Computed values

compound	space group	system	functional	remark	result
Hf₃SnO₈	I-42m, #121	-	HSE06+BSE	-	index of refraction at 589 nm (excitons included) 2.198
CaCo₂O₆	P-31m, #162	-	DFT-LDA	-	net magnetic moment μ 0.4 μB per atom
Ba₂LaTaO₆	C2/m, #12	-	MN12-SX	-	calculated minimum vertical band gap 5.270 eV
AlIn₃SnO₈	Cm, #8	-	DFT-LDA	doubtful: it includes the strain energy of another functional's geometry	alloy formation enthalpy from the C2/m parent compounds In₄SnO₈ and Al₄SnO₈ 9.905 meV per atom
Cs₄AuCuAs₂	C2/m, #12	uniaxial strain ε = +0.75% along [100]	r2SCAN meta-GGA	-	calculated band gap 1.1 eV
Au₃Ag₂	C2/m, #12	under biaxial strain of -1.2% in the (001) plane	r2SCAN+rVV10	-	volume 17 Å³/atom
Rb₂ZrF₄Cl₂	C2/m, #12	-	DFT (PBEsol)	-	softest optical mode frequency at q = 0 (negative if unstable) 31.86 1/cm; mean electronic dielectric constant ε∞ 2.447; mean long-wavelength refractive index 1.564
KLi2SbS4	I-42m	-	DFT (PBEsol)	-	elastic stiffness c33 28.43 GPa; elastic stiffness c44 14.76 GPa; highest Γ-point phonon frequency of the simulation cell 372.8 1/cm; Poisson's ratio (Voigt–Reuss–Hill average) 0.275; isotropic aggregate VP 4.128 km s⁻¹; polycrystalline transverse sound velocity 2.301 km s⁻¹
CsTaN₂	Fd-3m, #227	in the CsVN₂ lattice	HSE06 hybrid DFT	-	softest optical mode frequency at q = 0 (negative if unstable) -350.1 1/cm
Ba₂Sr₄ZrO₈	I4/mmm, #139	-	DFT (PBEsol)	-	static dielectric constant κ 23
ZnHgTe2	P3m1	-3% biaxial strain in the (11-20) plane	SevenNet-l3i5 (machine-learned potential)	-	volume 32 Å³/atom
VCo₃Al₂	P4/mmm, #123	-	DFT (PBEsol)	-	volume 11 Å³/atom
HgInPTe	R3m, #160	in the HgInPSe lattice	QSGW	-	calculated minimum vertical band gap 0.809 eV
Tl₃VSe₂S₂	Fmm2, #42	-	HSE06 hybrid DFT	-	calculated band gap 2.3 eV
MgSrPdAg	R3m, #160	-	DFT (PBEsol)	-	volume 24 Å³/atom
BaSe₂S	P-42₁m, #113	uniaxial strain ε = -2% along [100]	HISS	-	calculated band gap 2.3 eV
Heusler MnRh2Sn	Fm-3m	-	r2SCAN meta-GGA	-	formation energy -0.6 eV atom⁻¹
NbTi₃C₄	Cmmm, #65	-	WC	-	electronic density of states near the Fermi level (within about 0.2 eV) 0.259 states/eV per atom
Mg₃ZnGe₂O₈	P-3m1, #164	-	rigid-ion Morse (force field)	-	elastic stiffness c44 52.83 GPa; Poisson's ratio (Voigt–Reuss–Hill average) 0.348; isotropic aggregate VP 6.006 km s⁻¹; polycrystalline transverse sound velocity 2.899 km s⁻¹; elastic Debye temperature θD 432.3 K
InGa₂N₃	I-4m2, #119	uniaxial [001] strain of +3%, laterally clamped	r2SCAN meta-GGA	-	⟨dNN⟩ 2.015 angstrom; minimum first-shell distance around N 1.985 angstrom; d_max from N to its first coordination shell 2.160 angstrom
Ca2N2S	C2/c	-	r2SCAN meta-GGA	without LO-TO splitting	maximum zone-center phonon frequency (no LO-TO splitting) 1584 1/cm
AgMn₂InTe₄	I-42m, #121	under biaxial strain of -1.5% in the (001) plane	MACE-MPA-0+D3(BJ) (machine-learned potential)	-	strain energy 1.544 meV per atom; average in-plane stress (tensile positive) -0.529 GPa
In₃AlAs₂Sb₂	Pmm2, #25	-	DFT (PBEsol)	-	incompressibility 51 GPa
LuCo	P2₁/m, #11	-	r2SCAN meta-GGA	-	unit cell dimension a 3.973 angstrom; b-axis lattice constant 3.772 angstrom; c lattice constant 5.296 angstrom; calculated density 10.56 g cm⁻³; ⟨dNN⟩ 2.500 angstrom; mean interatomic distance between lutetium and its 7 nearest neighbouring atoms 2.864 angstrom